Simulation summary

Within HISS, N in an interstitial position (N_i) in beta-Ga2O3 in C2/m, no. 12 (net magnetization 1 μB (q = +4), 0 μB (q = +3)) (remark: the same atoms are lower as another defect; the host also self-traps holes; such barriers missed their lab check, and real ones can be far lower) is found to have a classical activation energy for hole capture at charge +3, from the CC diagram of 0.11 eV and a Marcus-theory energy barrier to hole capture, initial charge +3 of 0.11 eV.

Within HSE06 + transition-state theory with r2SCAN prefactors, (H2)_i in amorphous In–Ga–Zn–O (In:Ga:Zn = 2:1:2) (averaged over sites bordering voids) (remark: a learned potential made the glass; not checked against measurements) is found to have a log10 k for the minimum-barrier hop of H2 to a new site (k in s⁻¹), q = 0, at 100 °C of 2.4, a log10 k for the minimum-barrier hop of H2 to a new site (k in s⁻¹), q = 0, at 250 °C of 5.3 and a log10 k for the minimum-barrier hop of H2 to a new site (k in s⁻¹), q = 0, at 400 °C of 6.9.

Hg in R-3m, no. 166 (geometry optimized at the r²SCAN level) was studied in PBEsol + Boltzmann transport with a constant mean free path (remark: the same calculation in r2SCAN missed its lab check; the lattice has imaginary phonons at 295 K in one or more functionals), where its initial slope dρ_H/dB of the ordinary Hall resistivity for B ∥ a at 295 K (negative if electron-like) equals -0.949 ×10⁻¹⁰ m³/C, its weak-field ordinary Hall constant at 295 K for a c-axis field (positive if hole-like) equals -0.753 ×10⁻¹⁰ m³/C and its low-field ordinary Hall constant at 295 K, averaged over field directions (positive if hole-like) equals -0.884 ×10⁻¹⁰ m³/C.

Within PBE0-D3(BJ)/SMD//B3LYP-D4, the cleavage of the Si–Si bond in the Si cluster model SiH2(OH)-SiH2SiH3 by HF in water (3 additional explicit water molecules, 1 M etchant, associative mechanism) (remark: this method missed its lab check) is found to have a Gibbs energy of activation at 25 °C taken as the largest increase from the reactants or any preceding minimum of 77.9 kJ mol⁻¹ and a log10(k_Eyring/s⁻¹) per bond at 25 °C with 1 mol/L etchant of -0.8.

gaseous Si(OCH3)2(CH2CH2CH3)(OSiF(OSiH3)2) was studied in ωB97X-D3(BJ), where its μ equals 3.79 D.

A substitutional In dopant adjacent to a substitutional Ga dopant (InSi–GaSi) in c-Si (charge -1, spin 1/2, about C3v symmetry, nucleus: Si with 4 Si at 2.35 to 2.36 Å, 5.78 Å from the atom with the most spin, mean of 3 alike) was studied in PBEsol on HSE06 geometries, where its spin density integrated over the atom's Voronoi cell equals 0.016 electrons.

the aqueous cleavage of the Sn-O bond of Sn(OH)3-OZn(OH)(H2O)2 (a cluster model of an oxide of In, Ga, Zn or Sn, such as IGZO or ITO) by water (neat H₂O, hydrolytic route, 3 added explicit H₂O) was studied in LC-ωPBE-D3(BJ)/SMD//B3LYP-D4 (remark: this method missed its lab check; the metal has fewer neighbors than in many solids, so may react far more easily than its film; the metal may hold too few waters; ωB97M-V's barriers on metals are below measured ones; forms with a further bridge, which can be much lower, were left out), where its Gibbs energy of activation at 25 °C taken as the largest increase from the reactants or any preceding minimum equals 47.7 kJ mol⁻¹ and its log10 of the Eyring rate constant per bond (s⁻¹) in pure water at 25 °C equals 4.4.

tetragonal HfO2 in P42/nmc with Sc at 6.25% of the cation sites, compensating O vacancies at 1.56% and non-compensating O vacancies at 1.56% of the O sites (zero pressure, one Hf30Sc2O62 SQS) was studied in r2SCAN+rVV10 (remark: not checked against measurements; the tetragonal cell is distorted, and is tetragonal only on average), where its pseudocubic lattice parameter, shortest axis equals 5.048 angstrom, its b_pc (a_pc ≤ b_pc ≤ c_pc) equals 5.078 angstrom and its length of the longest pseudocubic cell edge equals 5.149 angstrom.

An O atom (bonded to 2 In and 1 Ga; 3.15 Å from the defect) at an O vacancy (charge 0; the missing O was bonded to 1 In and 2 Ga; nearest metals In at 1.4 Å, Ga at 2.0 Å, Ga at 2.5 Å, Zn at 3.5 Å and Ga at 3.5 Å) in amorphous In-Ga-Zn oxide (In:Ga:Zn = 2:3:1) was studied in LAK on r2SCAN geometries (remark: such values missed their lab check; a learned potential made the glass), where its oxygen-17 quadrupolar coupling C_Q equals 5.01 MHz.

the reaction WO2Cl* → WOCl* + O* on Si-terminated tetragonal WSi2(112) was studied in harmonic transition-state theory on optB88-vdW//rev-vdW-DF2 (remark: the same calculation in rev-vdW-DF2 missed its lab check on barriers; the surface itself rearranges; the saddle has no imaginary mode on a rigid slab), where its log10 of the reverse rate constant in s⁻¹ at 300 °C, per site at unit coverages equals 3.4.

the gas-phase dissociation MoO2Cl(NMe2) → MoOCl(NMe2) + O was studied in r2SCAN-D4//ωB97X-D3(BJ) (remark: not checked against measurements; a ground state's spin is unsure), where its BDE at 0 K equals 6.84 eV.

Within r2SCAN+rVV10, MoCl5 adsorbed on a full inhibitor layer of CF3COOH (bound by CF3COOH → C2O2F3* + ½ H2; 5.6 per nm²) on bare TiN(100) (1.78 nm² cell) is found to have a minimum interatomic distance between Cl of the adsorbed molecule and F of the inhibitor layer of 3.13 angstrom, a height of the precursor's Mo relative to the undisturbed layer's topmost non-H atom of 3.4 angstrom and a sum of the Bader net atomic charges over the adsorbed molecule of -0.07 e.

Within LAK on r2SCAN geometries, an H atom (neighbours Ga at 1.68 Å (which has 4 O), In at 2.00 Å (5 O); nearest O at 2.52 and 2.54 Å; H at 2.20 Å) at an O vacancy holding two H (charge +1; as two H on metals; the missing O was bonded to 1 In and 3 Ga; nearest metals Ga at 2.1 Å, Ga at 2.3 Å, In at 2.3 Å, Ga at 2.9 Å and In at 3.6 Å) in In-Ga-O in the amorphous phase (In:Ga at. ratio 1:5) (remark: a learned potential made the glass; the structure isn't a minimum in HSE06; this form is never the stable one in HSE06) is found to have an integrated s spin density within the atom's PAW sphere of 0.019 electrons.

the gas-phase reaction Co(C2Me2)(CO)2(NO) → Co(C2Me2)(CO)(NO) + CO (C2Me2: 2-butyne) was studied in PBE0-D3(BJ) (remark: this method missed its lab check; the functionals disagree widely), where its DH_298 (bond dissociation enthalpy) equals 66.3 kJ mol⁻¹ and its ΔS_rxn at 298 K and 1 bar equals 144 J/(mol K).

La-doped 180° (010) domain wall (La on the Hf site) in the polar orthorhombic Pca2_1 phase of HfO2 (with the tetragonal pattern reversed and the polar layers in register, which is locally Pbca, charge -1, defect at (0, 0, 0) of the non-polar parent's cell, one defect per 53 Å² of wall, wall moving with oxygen staying in its cation tetrahedron) was studied in LDA on r2SCAN+rVV10 geometries (remark: not checked against measurements; uncorrected for its images' field, which can attract the wall), where its activation energy of the single wall step that crosses the defect, taken in the easier direction equals 1.742 eV, its E_a for the wall step through the defect, harder direction equals 1.838 eV, its overall activation energy for the domain wall to cross the defect, easier direction equals 2.183 eV and its overall DW propagation barrier across the defect site (harder direction) equals 2.250 eV.

Within r2SCAN+rVV10//rev-vdW-DF2, the Ir(CH2CHCH2)(CO)* fragmentation step giving Ir(CH2CHCH2)* + CO* on an Ir(211) slab (remark: this method puts whole depositions too far uphill) is found to have a surface reaction energy ΔE, each adsorbate in its own cell of -0.30 eV.